Calculated properties

We ran DFT (PBEsol) on GaSb (+1% axial strain in the [001] direction) and found that its strain energy is 0.411 meV/atom and its uniaxial normal stress (compression negative) is 0.548 GPa.
We ran DFT (PBE) on FeIrP [Amm2] and found that its volume per atom is 12.8 Å³/atom.
When Fe2O3 [R-3c, #167] (under biaxial strain of +1.5% in the (10-10) plane, other dimensions fixed) is calculated with DFT (PBEsol), the net magnetization is 0.40 μB per atom. When unstrained Fe2O3 (maghemite (γ)) is measured, the saturation moment per atom is 0.472 μB (0 K).
We ran DFT (PBE) on wurtzite InAs [P63mc, #186] (biaxial ε∥ = +1.5%, (0001) plane) and found that its frequency of the lowest Γ-point optical mode (negative values denote imaginary frequencies) is 39.74 cm-1.